At the EV93 level, a (101)-oriented film of Pt3Ga intermetallic (about 9 Å thick, with nickel in place of the outermost platinum) shows a magnetic moment of 0.21 μB per atom.
According to PBEsol, a (11-20) slab of TaCrGaC (tantalum chromium gallium carbide) (P-3m1) (4.5 Å thick film) has a magnetic moment of 0.07 μB per atom.